Calculated properties

According to SevenNet-0+D3(BJ) (machine-learned potential), the neutral In self-interstitial (In<sub>i</sub>) in InYSc<sub>2</sub>O<sub>6</sub> (R3, #146) (40-atom cell, from the pure elements) has a defect formation enthalpy ΔH<sub>f</sub> of 5.04 eV. At the MS2 level, YScTa2O8 (P2) (remark: doubtful: it includes the strain energy of another functional's geometry) shows an enthalpy of formation of -3.26 eV atom⁻¹. At the GGA-PBEsol level, Zn4Te3S (P-43m) shows a frequency of the highest optical mode at Γ in the computed cell of 260.9 cm⁻¹ and a ΔE<sub>mix</sub> vs. F-43m ZnTe and F-43m ZnS of 42.97 meV per atom. At the GGA-PBE level, a RuTiO<sub>4</sub>(010) slab (Cmmm, #65) (6.7 Å film) shows a mean density of states in a window of roughly ±0.2 eV centred on E<sub>F</sub> of 0.505 states/eV per atom, a spin polarisation near the Fermi level of -32.97 % and a largest local magnetic moment (spin contribution) of 0.866 Bohr magnetons. At the GGA-PBE level, an ordered Sc<sub>0.25</sub>Al<sub>0.75</sub>N(010) slab (Cm, #8) (4.8 Å film) shows an ionization potential of 4.79 eV. According to PET-OMAD-S (machine-learned potential), ordered Hf<sub>0.5</sub>Ti<sub>0.5</sub>N (C2/m, #12) has a bulk elastic modulus of 261 GPa. According to LDA, a ZnCu(11-20) slab (R-3m, #166) (3.9 Å film) has a mean density of states in a window of roughly ±0.2 eV centred on E<sub>F</sub> of 0.445 states/eV per atom. At the PET-OMat-S (machine-learned potential) level, a NiPtGe<sub>2</sub>(010) slab (Pmc2<sub>1</sub>, #26) (6.1 Å film) shows a surface energy of 1.44 J m-2. At the GGA-PBE level, ZnMgGe<sub>2</sub>O<sub>6</sub> (C2/c, #15) shows a ΔE<sub>mix</sub> vs. C2/c MgGeO<sub>3</sub> and C2/c ZnGeO<sub>3</sub> of -1.206 meV per atom. At the r²SCAN level, Sn<sub>2</sub>ZnNi (P-3m1, #164) (under -2% of biaxial strain in the (0001) plane) shows a mean density of states in a window of roughly ±0.4 eV centred on E<sub>F</sub> of 0.363 states/eV per atom. At the r2SCAN+rVV10 level, MoCrTaC<sub>3</sub> (P3m1, #156) (under +1% of biaxial strain in the (0001) plane) shows a mean density of states in a window of roughly ±0.4 eV centred on E<sub>F</sub> of 0.408 states/eV per atom, a spin polarisation near the Fermi level of 7.91 % and a largest local magnetic moment (spin contribution) of 2.035 Bohr magnetons. At the HSEsol level, a Bi dopant on a Sn site (BiSn) in ordered Sn<sub>0.75</sub>Si<sub>0.25</sub>O<sub>2</sub> (R-3, #148) (1 in 6) (remark: doubtful) shows a total magnetization of the cell of 0.000 Bohr magnetons and a largest local magnetic moment (spin contribution) of 0.000 Bohr magnetons.